Computed values

We ran rev-vdW-DF2 on the reaction Cu(Cp)* + H* → Cu* + CpH* on Al/Cu-terminated η2-CuAl(001) (axes b < c < a) (remark: the saddle is only one stage's, and another may be higher; DFT didn't follow the whole path) and found that its length of the breaking Cu-C bond in the transition state is 2.05 Å, its d(C–H) at the transition state for the incipient bond is 1.61 Å, its ν‡ (magnitude of the imaginary frequency, fixed slab) is 997 cm⁻¹, its net atomic Bader charges summed over the adsorbate in the transition state is -1.48 e and its ZPE difference between transition state and initial state is -0.04 eV.